DFT results

free-standing 2H-WSe2 monolayer with S at the Se site
functional: HSE06 hybrid DFT
most stable charge with Fermi level in mid gap: 0.00 e
only stable charge: 0.00 e

vanadium on W's site in free-standing monolayer WS2 (2H) under 2% biaxial compression
functional: HSE06 hybrid DFT
most stable charge with Fermi level in mid gap: -1 e
highest stable charge: 0.00 e
lowest stable charge: -1 e

V_S in free-standing monolayer 2H-MoS2
functional: dielectric-dependent range-separated hybrid r2SCAN
most stable charge with Fermi level in mid gap: 0.00 e
highest stable charge: 1 e
lowest stable charge: -1 e